Task: estimate the r2SCAN ΔSCF on r2SCAN+rVV10 geometries result for a Cl atom (bonded to Si, and to Si of the surface) of intact adsorbed SiMe3Cl on p(2×2) asymmetric-dimer phase of clean Si0.5Ge0.5(100) (coverage 0.82 per nm²) (remark: not checked against measurements; one random arrangement of the alloy; at best metastable, as a reacted form is lower).
Answer: Cl 2p3/2 binding energy minus that of Cl bonded to Si in gaseous SiMe3Cl -0.10 eV, initial-state part of the Cl 2p3/2 shift (relative to Cl bonded to Si in gaseous SiMe3Cl) 2.21 eV and final-state (screening) part of the Cl 2p3/2 shift (relative to Cl bonded to Si in gaseous SiMe3Cl) -2.31 eV

Q: What does HSE06 ΔSCF on r2SCAN+rVV10 geometries give for a Cl atom (in Cl3Si; bonded to Si, and to Zr of the surface; Cl-Si 2.26 Å, Cl-surface Zr 2.66 Å) of the adsorbed product of the step SiCl3* → SiCl2* + Cl* (earlier: Si2Cl6 dissociates at its bond to SiCl3; SiCl3 = trichlorosilyl) on bare, unpassivated (-111) surface of the monoclinic polymorph of ZrO2 (coverage 0.75 per nm²) (remark: not checked against measurements; the product may have lower forms)?
A: The Cl 2p3/2 XPS chemical shift referenced to the Cl atom bonded to Si in the free Si2Cl6 molecule is -2.35 eV.

Task: estimate the PBEsol ΔSCF on r2SCAN+rVV10 geometries result for a Cl atom (bonded to 3 Cu of the surface) of the adsorbed product of the step TaCl5 → TaCl4* + Cl* on bare Cu(111) (coverage 1.14 per nm²) (remark: not checked against measurements; the product may have lower forms).
Answer: ΔEB(Cl 2p3/2) + Φ(adsorbate-free surface), relative to the average over 5 Cl bonded to Ta in gaseous TaCl5 -2.67 eV

Q: What does HSE06 ΔSCF on r2SCAN+rVV10 geometries give for a Cl atom (in Cl3HTa; bonded to Ta; Cl-Ta 2.35 Å; one of 2 alike) of the adsorbed product of the step O-TaCl4* + SiH4 → O-TaHCl3* + SiH3Cl (earlier: TaCl5 binds at O-H and loses Cl as HCl) on (101) face of alpha-cristobalite SiO2 carrying 4.9 hydroxyls per square nanometre as single silanols (coverage 0.61 per nm²) (remark: not checked against measurements; the product may have lower forms)?
A: The Cl 2p3/2 BE shift from the 5-atom average of Cl bonded to Ta in gas-phase TaCl5 is -1.07 eV.